DFT results

According to r2SCAN+rVV10, AuSbPo (C2/c) has a closest Au–Sb contact distance of 2.70 Å and a closest Au–Po contact distance of 2.83 Å.
At the r²SCAN level, nickel gallium germanide (Ni4Ga3Ge) (R3) shows a closest Ni–Ge contact distance of 2.34 Å and a closest Ni–Ga contact distance of 2.41 Å.
At the r²SCAN level, intermetallic Cr5Rh (P4/mmm) shows a nearest-neighbour Cr–Cr distance of 2.54 Å and a closest Cr–Rh contact distance of 2.63 Å.
According to r²SCAN, cesium rubidium rhenium oxide (Cs2Rb3ReO6) (C2/m) has a closest Re–O contact distance of 1.90 Å, a closest Rb–O contact distance of 2.76 Å and a closest Cs–O contact distance of 2.84 Å.
At the r2SCAN+rVV10 level, barium gold arsenide (Ba2AuAs3) (Fmmm) shows a closest Au–As contact distance of 2.49 Å, a nearest-neighbour As–As distance of 2.50 Å and a closest Ba–As contact distance of 3.29 Å.
At the r²SCAN level, potassium tantalum hydride (K2TaH7) (C2/c) shows a closest Ta–H contact distance of 1.83 Å and a closest K–H contact distance of 2.58 Å.
According to r2SCAN+rVV10, C11H13NO3S (P-1) has a closest C–H contact distance of 1.08 Å, a closest C–O contact distance of 1.22 Å, a nearest-neighbour C–C distance of 1.38 Å, a closest C–N contact distance of 1.38 Å and a closest O–S contact distance of 1.44 Å.
According to r2SCAN+U, mercury plutonium fluoride (Hg2PuF4) (C2/m) has a closest Pu–F contact distance of 2.15 Å and a closest Hg–F contact distance of 2.83 Å.
According to r²SCAN, intermetallic Pd2MnGa (I4/mmm) has a closest Pd–Ga contact distance of 2.67 Å and a closest Pd–Mn contact distance of 2.67 Å.
At the r2SCAN+U level, silver manganese chloride (AgMn2Cl6) (P-31m) shows a closest Mn–Cl contact distance of 2.50 Å and a closest Ag–Cl contact distance of 2.67 Å.
According to r2SCAN+rVV10, Ba3Ca2Bi3 (P63/mcm) has a closest Ba–Bi contact distance of 3.43 Å and a closest Ca–Bi contact distance of 3.55 Å.
At the r²SCAN level, rubidium scandium fluoride (RbScF4) (Cmcm) shows a closest Sc–F contact distance of 1.95 Å and a closest Rb–F contact distance of 2.74 Å.
At the r²SCAN level, Na2MgSi5O12 clinopyroxene shows a closest Si–O contact distance of 1.57 Å, a closest Mg–O contact distance of 1.99 Å and a closest Na–O contact distance of 2.33 Å.
According to r²SCAN, intermetallic SrLa7 (Fm-3m) has a nearest-neighbour La–La distance of 3.80 Å and a closest Sr–La contact distance of 3.80 Å.
According to r²SCAN, erbium nickel silicide (ErNi10Si2) (P4/nmm) has a closest Ni–Si contact distance of 2.29 Å, a nearest-neighbour Ni–Ni distance of 2.38 Å and a closest Er–Ni contact distance of 2.85 Å.
According to r2SCAN+rVV10, SrCa2GaN (P4/mmm) has a closest Ca–N contact distance of 2.41 Å, a closest Sr–N contact distance of 2.63 Å and a closest Sr–Ga contact distance of 3.41 Å.
According to r²SCAN, Zr3RhIrAuZn3 (P-6) has a closest Au–Zn contact distance of 2.61 Å, a closest Rh–Zn contact distance of 2.67 Å, a closest Ir–Zn contact distance of 2.68 Å and a closest Zr–Ir contact distance of 2.78 Å.
According to r²SCAN, CaTi(PO4)2 (C2/m) has a closest P–O contact distance of 1.50 Å, a closest Ti–O contact distance of 1.88 Å and a closest Ca–O contact distance of 2.37 Å.
At the r2SCAN+U level, thallium lead cerium chloride (TlPbCeCl6) (P-31c) shows a closest Ce–Cl contact distance of 2.78 Å, a closest Pb–Cl contact distance of 2.90 Å and a closest Tl–Cl contact distance of 3.23 Å.
At the r²SCAN level, Nd4Ni7In8 (Cmmm) shows a nearest-neighbour Ni–Ni distance of 2.38 Å, a closest Ni–In contact distance of 2.47 Å and a closest Nd–Ni contact distance of 2.82 Å.
At the r2SCAN+U level, lithium thallium neptunium fluoride (LiTlNpF6) (P-31c) shows a closest Li–F contact distance of 2.06 Å, a closest Np–F contact distance of 2.17 Å and a closest Tl–F contact distance of 2.80 Å.
At the r²SCAN level, intermetallic Sc4CoRu2In (R-3m) shows a closest Sc–Co contact distance of 2.65 Å, a closest Sc–Ru contact distance of 2.73 Å and a closest Sc–In contact distance of 2.90 Å.
At the r2SCAN+rVV10 level, C4H9NO3 (P2_12_12_1) shows a closest H–O contact distance of 0.98 Å, a closest H–N contact distance of 1.04 Å, a closest C–H contact distance of 1.09 Å and a closest C–O contact distance of 1.24 Å.
At the r2SCAN+rVV10 level, La4SnTeSe2 (Imma) shows a closest La–Se contact distance of 3.07 Å, a closest La–Sn contact distance of 3.18 Å and a closest La–Te contact distance of 3.23 Å.
At the r²SCAN level, strontium osmium nitride (Sr3OsN3) (Cmcm) shows a closest Os–N contact distance of 1.87 Å and a closest Sr–N contact distance of 2.51 Å.
According to r²SCAN, scandium zirconium boride (ScZrB4) (Immm) has a nearest-neighbour B–B distance of 1.82 Å, a closest Sc–B contact distance of 2.53 Å and a closest Zr–B contact distance of 2.54 Å.
At the r2SCAN+rVV10 level, potassium gold tin sulfide (K2Au2SnS4) (P-1) shows a closest Au–S contact distance of 2.30 Å, a closest Sn–S contact distance of 2.40 Å and a closest K–S contact distance of 3.17 Å.
At the r²SCAN level, calcium indium germanide (Ca6In5Ge) (Cmmm) shows a closest Ca–Ge contact distance of 3.16 Å and a closest Ca–In contact distance of 3.20 Å.
At the r²SCAN level, Ni4GeSb (Cmcm) shows a closest Ni–Ge contact distance of 2.36 Å, a nearest-neighbour Ni–Ni distance of 2.44 Å and a closest Ni–Sb contact distance of 2.56 Å.
According to r²SCAN, cesium scandium plutonium oxide (Cs2ScPu3O12) (R-3m) has a closest Pu–O contact distance of 1.90 Å, a closest Sc–O contact distance of 2.09 Å and a closest Cs–O contact distance of 3.35 Å.
According to r²SCAN, intermetallic Y3AuZn2 (P4/mmm) has a closest Y–Zn contact distance of 3.06 Å and a closest Y–Au contact distance of 3.10 Å.
According to r²SCAN, intermetallic Pd12PtCu3 (P4/mmm) has a closest Pd–Cu contact distance of 2.71 Å, a nearest-neighbour Pd–Pd distance of 2.71 Å and a closest Pd–Pt contact distance of 2.73 Å.